Computed values

Task: estimate the hybrid DFT (HSE06) result for AlIr₂Mo (P4/mmm, tetragonal) (remark: doubtful: it includes the strain energy of another functional's geometry).
Answer: E_f -0.7 eV per atom

Task: estimate the DFT (PBEsol) result for MoGaO3 (C2/c) (remark: not the ground state).
Answer: E_f -1.5 eV per atom